Computed values

When the reaction Co(iPr-amd)2* → Co(iPr-amd)* + iPr-amd* on Si-terminated CoSi2(111) precovered with 2.0 N(CH3)2 per nm² (1.49 nm² cell, iPr-amd: N,N'-diisopropylacetamidinate) is calculated with optB88-vdW//rev-vdW-DF2 (remark: the same calculation in rev-vdW-DF2 missed its lab check on clean surfaces' barriers; a lower path may have been missed; only an estimate, as no saddle converged), the Ea from the adsorbed reactant is 0.63 eV and the transition-state energy relative to the gas-phase reactant is -1.15 eV.
When the reaction AlI* → Al* + I* on Al/Cu-terminated θ-CuAl2(101) is calculated with RPBE//rev-vdW-DF2, the Ea from the adsorbed reactant is 0.37 eV and the transition-state energy relative to the gas-phase reactant is -1.37 eV.
We ran RPBE//rev-vdW-DF2 on the reaction Ni(CH2CHCH2)(Cp)* → Ni(cyclo[CCHCHCHCH])(CH2CHCH2)* + H* on Al/Ni-terminated NiAl(110) precovered with 4.3 C2H5 per nm² (0.94 nm² cell) (remark: the layer rearranges into a higher form than its reference, and a lower one may exist; the reactant is unbound in this method, so this means little) and found that its Ea from the adsorbed reactant is 2.01 eV.
When SiF3CH3* ⟶ SiF2CH3* + F* on the Si-terminated ZrSi2(021) surface (c < a < b) is calculated with optB88-vdW//rev-vdW-DF2 (remark: the same calculation in rev-vdW-DF2 missed its lab check; DFT didn't follow the whole path), the Ea from the adsorbed reactant is 0.45 eV and the transition-state energy relative to the gas-phase reactant is 0.08 eV.
We ran optB88-vdW//rev-vdW-DF2 on AlI dissociation (AlI* → Al* + I*) on RhAl(110), Al/Rh terminated, at an O precoverage of 8.9 per nm² (1.01 nm² cell) (remark: the same calculation in rev-vdW-DF2 missed its lab check on clean surfaces' barriers; the surface itself rearranges; may include a further rebuilding of the surface) and found that its Ea from the adsorbed reactant is 0.86 eV, its reverse barrier height, Eb,rev, from products at infinite separation on the surface is 0.71 eV and its coverage-induced shift of the transition-state energy from its clean-surface value, both relative to the gas phase is -0.68 eV.
We ran RPBE//rev-vdW-DF2 on Al(acac)(CH3)2* → Al(CH3)2* + acac* on Co(0001) (acac: acetylacetonate) (remark: a lower path, on which other bonds change too, may exist; only an estimate, as no saddle converged; further bonds break past the saddle; the reactant is unbound in this method, so this means little) and found that its Ea from the adsorbed reactant is 1.55 eV.
We ran optB88-vdW//rev-vdW-DF2 on the reaction Ti(N(CH3)2)2Cl2* → Ti(N(CH3)2)Cl2* + N(CH3)2* on Al-terminated Al3Ti(110) precovered with 2.9 CH3CH(CH2)CH3 per nm² (1.4 nm² cell) (remark: the same calculation in rev-vdW-DF2 missed its lab check on clean surfaces' barriers; the layer rearranges into a higher form than its reference, and a lower one may exist; the search may have missed a lower arrangement of the layer) and found that its Ea from the adsorbed reactant is 0.73 eV, its transition-state energy relative to the gas-phase reactant is -0.54 eV and its coverage-induced shift of the transition-state energy from its clean-surface value, both relative to the gas phase is 1.04 eV.
We ran rev-vdW-DF2 on the surface reaction HCOOH_ads → CHOH_ads + O_ads on Mo(321) with 1.2 × 10¹⁴ cm⁻² of preadsorbed C6H6 (1.67 nm² cell) (remark: this method missed its lab check on clean surfaces' barriers) and found that its Ea from the adsorbed reactant is 0.48 eV and its reverse barrier height, Eb,rev, from products at infinite separation on the surface is 1.64 eV.